When Fe interstitial at the Lomer dislocation in Si (No. 227) (Burgers vector 1/2⟨110⟩, line along ⟨110⟩, glide plane (001), core structure: 5/7 ring, one defect per 15.4 Å of line) is calculated with r²SCAN (remark: this method missed its lab check; the crystal between the cell's cores is strongly sheared), the binding energy to the dislocation (positive if they attract, charge +1) is 0.30 eV and the binding energy to the dislocation (positive if they attract, charge 0) is 0.22 eV.